DFT results

When Sc6SbS4 (Cmcm, no. 63) is calculated with DFT-r2SCAN, the Re(ε) at 633 nm is -6.8 and the absorptive part ε_2 of the complex permittivity for 633 nm light is 8.0. When ZrRuIrIn (F-43m) is calculated with DFT-r2SCAN, the Re(ε) at 633 nm is 3.5 and the absorptive part ε_2 of the complex permittivity for 633 nm light is 24. When Ni4SrBaGe2 (P-6m2, no. 187) is calculated with DFT-r2SCAN, the Re(ε) at 633 nm is -0.28 and the absorptive part ε_2 of the complex permittivity for 633 nm light is 9.5. We ran DFT-r2SCAN on AlZnCu (Imm2, no. 44) and found that its Re(ε) at 633 nm is -20 and its absorptive part ε_2 of the complex permittivity for 633 nm light is 24. We ran DFT-r2SCAN on In2Cu4MnMg (P4/mmm, no. 123) and found that its Re(ε) at 633 nm is -2.4 and its absorptive part ε_2 of the complex permittivity for 633 nm light is 18. When BiSnZr (P4/nmm, no. 129) is calculated with r2SCAN+rVV10, the Re(ε) at 633 nm is 14 and the absorptive part ε_2 of the complex permittivity for 633 nm light is 21. We ran DFT-r2SCAN on Ni3Mn (Pmmn, no. 59) and found that its Re(ε) at 633 nm is -6.0 and its absorptive part ε_2 of the complex permittivity for 633 nm light is 23. When Hf2In2C (R-3m) is calculated with DFT-r2SCAN, the Re(ε) at 633 nm is 2.0 and the absorptive part ε_2 of the complex permittivity for 633 nm light is 20.